Computed values

Crystal  Space group  Case  Method  Result
monoclinic Cd3HgS3Se  Cm, No. 8  -  r2SCAN+D4  m_h* (harmonic average over directions) 0.267 mₑ
trigonal SiSn (10-10) surface  P-3m1, No. 164  3.7 Å film with H-terminated surfaces  DFT (PBEsol)  electron affinity (EA) 3.4 eV
monoclinic LaTlInBiSe4  P2/m, No. 10  -  r2SCAN meta-GGA  compression modulus 38 GPa
cubic ZnCuAl4O8  F-43m, No. 216  -  DFT (PBEsol)  total magnetic moment per atom 0.1 μB/atom